Simulation summary

Compound, System, Method, Remark, Result
transfer of one chlorine atom from adsorbed MoO(NH2)Cl3 to the Mo/N-terminated β-Mo2N(001) surface to leave adsorbed MoO(NH2)Cl2, -, r²SCAN+rVV10//rev-vdW-DF2, the same calculation in rev-vdW-DF2 missed its lab check, activation barrier relative to the adsorbed reactant 0.17 eV
"Se-doped InP (F-43m, 7.3×10²⁰ cm⁻³, 3.7% of P sites substituted)", "without spin-orbit coupling, r2SCAN+rVV10 cell size and shape kept as before doping, periodically spaced neutral dopants", TASK on r²SCAN geometries, the same calculation in HSE06 missed its lab check, "theoretical shift in band-gap energy when the undoped host is given as many electrons, balanced by a uniform positive background charge -0.026 eV"
amorphous SiO2 with 4.1 OH per nm², "tetrakis(tert-butoxo)hafnium adsorbed on a full inhibitor layer of bis(dimethylamino)dimethylsilane (bound by SiMe2(NMe2)2 + H* → SiC4H12N* + C2H7N; 2.1 per nm²), 1.45 nm² cell, gas at 10 Pa", transition-state theory on r²SCAN+rVV10, not checked against measurements; crowded by its periodic images; one patch of a glass that a learned potential made; the slab has a lower form; with estimated vibrations, "log10(equilibrium coverage) of the molecularly adsorbed species at 250 °C, as a fraction of sites and with reactions neglected -8.7"
the gas-phase reaction Ta(NtBu)(NEtMe)3 + NH3 → Ta(NtBu)(NH2)(NEtMe)2 + HNEtMe, -, ωB97M(2)//PBE0-D3(BJ), not checked against measurements; the barrier from the reactants' complex may be much higher, "enthalpy of activation, ΔH‡, at T = 298 K for a single step, with separated reactants as the zero of enthalpy 26.6 kJ/mol"
bare (10-10) face of AlN, "N atom (in C2H6N; bonded to 2 C, and to Al of the surface) of the adsorbed product of the step Hf(NMe2)4 → Hf(NMe2)3* + NMe2*, 1.08 nm⁻² coverage", r²SCAN on r²SCAN+rVV10 geometries, the product may have lower forms, "ground-state Bader charge of N -1.44 e; final-state Bader charge of N, including the core-hole charge -1.28 e; extra electrons in the adsorbate's Bader volumes with the core hole relative to the ground state (overestimate of charge transfer) 0.19"
Ga dangling bond (backed by three N) with added F near the interface of Al2SiO5 on GaN(0001), "d = 0.8 Å into GaN, interface 1: Ga-polar GaN(0001)/Al2SiO5", HISS, "one site in one model; the site was built around H, so may be tight; a lower structure may be missing; the passivant also bonds to other atoms; not checked against measurements", "F binding energy at fixed charge state q = 0 (free-atom reference, positive = bound) 5.53 eV; binding energy (BE) relative to gas-phase atomic F (E_F − E_VBM = 0 in GaN, positive means bound) 2.12 eV; energy gain on capture of a neutral F atom from vacuum (Fermi level at the centre of the GaN gap, positive if exothermic) 4.15 eV; E_bind(F) (isolated-atom reference, exothermic positive, E_F = E_CBM of GaN) 5.53 eV"
gas-phase reaction [Y(NHtBu)3]2 → 2 Y(NHtBu)3, -, PBE0-D3(BJ), not checked against measurements, "ΔH_diss(298 K) 255.2 kJ/mol; reaction entropy change at 298 K, 1 bar 199 J/(mol K)"
Pt(cyclo[C(CH2)CHCHCHCH]) adsorbed on Si-terminated PtSi(011) (axes b < a < c), -, optB88-vdW//rev-vdW-DF2, the same calculation in rev-vdW-DF2 missed its lab check, "E_f [reference phases: Pt(s), CH4(g), H2(g)] 5.06 eV"